formula & symmetry & case & method & remark & result \\
\hline
fct iron platinum & - & single phosphorus impurity atom & DFT-r2SCAN & it replaces Fe; with a chemical potential of -0.43 eV for the replaced atom & ΔH_sol (elemental solute reference) 0.06 eV \\
LaIr2GaP & P4/nmm & (001) surface, ending in La over Ir & DFT-r2SCAN & - & workfunction 2.2 eV \\
FeSi-type RuSi & P213 & (100) surface, ending in Ru over Si, from the bulk band edges & DFT-r2SCAN & - & ionisation energy 4.7 eV \\
SbAs3Se6 & P21/m, No. 11 & Se_Sb, under the most favorable growth conditions for the defect & r²SCAN+rVV10 with HSE06 band edges & - & formation energy for E_F in the middle of the band gap 0.41 eV \\
gallium orthovanadate & C2/m, No. 12 & F_O, Wyckoff position 4i (0.37, 0, 0.3) & r²SCAN with HSE06 band edges & further charges may be stable & zero-phonon transition energy for hole capture by the q = 0 defect 2.92 eV; d_FC (hole capture, initial charge state 0) 0.78 eV; average phonon energy for hole capture in charge state 0 83 meV; lower bound on the Huang–Rhys factor S for hole capture in charge state 0 9.4; classical activation energy for non-radiative capture of a hole by the defect with charge 0 1.47 eV; photoluminescence peak energy for radiative recombination of a valence-band hole with the defect in charge state 0 2.14 eV \\
h-boron nitride & - & (Al_B–C_N) defect complex & DFT-HSE06 & - & pair binding energy (E_F at the VBM, positive if bound) 0.57 eV; pair binding energy (E_F at midgap, positive if bound) -0.34 eV; pair binding energy (neutral defects, positive if bound) -0.21 eV \\
(011) C2H8Br3CuNO surface & P-1, No. 2 & top layer Cu, then OH & r²SCAN+rVV10 & - & unoccupied surface-state position below the conduction band edge 0.38 eV; scalar surface stress ½ Tr f (positive if tensile) -0.1 N/m \\
(102) Gd3NbO7 surface & P-1, No. 2 & top layer O, then O and O, from the bulk band edges & DFT-r2SCAN & - & conduction band minimum below the vacuum level 3.2 eV \\
monoclinic hafnium(IV) oxide & - & (Lu_Hf–V_O) defect complex & DFT-r2SCAN & - & minimum energy found with respect to the nearest pair for charge +1 and defect–defect distance 4.87 Å 0.43 eV; minimum energy found with respect to the nearest pair for charge +1 and defect–defect distance 4.98 Å 0.42 eV \\
K-phase YSiO2N & C2/c, No. 15 & F_O, 8f (0.14, 0.15, 0.2) & r²SCAN with HSE06 band edges & further charges may be stable; By its imaginary polar vibration the perfect crystal would distort at 0 K, and these numbers are for the undistorted form & ε(+1/-1) − E_v 4.17 eV; E_c − ε(+1/-1) 1.60 eV \\
(10-1) Ca3Ge2P4 surface & P21/c, No. 14 & top layer Ge, then GeP, from the bulk band edges & DFT-r2SCAN & - & conduction band minimum below the vacuum level 3.2 eV \\
(101) K3ZnH5 surface & I4/mcm, No. 140 & top layer a half-occupied layer of H, then H and K, from the bulk band edges & DFT-HSE06 & - & ionisation energy 5.4 eV \\
MgIn2SnAs4 & I-42m & (110) surface, ending in MgSnAs2 over In2As2 and, on the other side, ending in In2As2 over MgSnAs2 & r²SCAN+rVV10 & - & mean surface excess energy per unit area 0.74 J/m^2; average isotropic surface stress (positive = tensile) 0.5 N/m \\
quadruple perovskite CaCu3Mn4O12 & - & - & r²SCAN+U & - & formation energy -1.7 eV/atom \\
bixbyite yttrium sesquioxide & - & (Al_Y–Hf_Y) defect complex & DFT-HSE06 & - & pair binding energy (Fermi level at the host's own trapped hole's level, positive if bound) -0.51 eV; pair binding energy (E_F at midgap, positive if bound) 0.21 eV; pair binding energy (E_F at the CBM, positive if bound) 0.16 eV; pair binding energy (neutral defects, positive if bound) 0.36 eV \\
orthoenstatite-type magnesium metagermanate & - & V_Mg, Wyckoff position 8c at (0.16, 0.12, 0.51) & r²SCAN with HSE06 band edges & further charges may be stable & ε(+2/0) − E_v 0.79 eV; E_c − ε(+2/0) 4.20 eV; ε(-1/-2) − E_v 2.46 eV; E_c − ε(-1/-2) 2.54 eV \\